Simulation summary

formula, symmetry, case, functional, remark, highest-frequency Γ mode without LO–TO splitting [cm^-1]
potassium rubidium silver selenide (KRb3Ag4Se4), I4mm, +3.6% shear strain between [001] and [110], r²SCAN, without LO-TO splitting, 142
Cs2KZrOF5, I4mm, -, SevenNet-l3i5 (machine-learned potential), without LO-TO splitting, 763
stannite-type CuMn2InSe4, -, -0.75% biaxial strain in the (001) plane, r²SCAN, without LO-TO splitting, 228
mercury zinc cadmium selenide (HgZnCdSe3), Cc, -2% uniaxial strain along [010], r²SCAN, without LO-TO splitting, 211
aluminum telluride (Al2Te5), Cmc2_1, "+2% biaxial strain in the (001) plane, other dimensions held", PET-OMAD-S+D3(BJ) (machine-learned potential), without LO-TO splitting, 369
Zn5NiO6, C2/m, -, PBEsol, without LO-TO splitting, 499
yttrium scandium indium nitride (YScInN3), P3m1, -0.75% biaxial strain in the (10-10) plane, r²SCAN, without LO-TO splitting, 611
Pt-Al compound Pt2Al3, I4/mmm, on the lattice of Co2Al3, HSE06, without LO-TO splitting, 448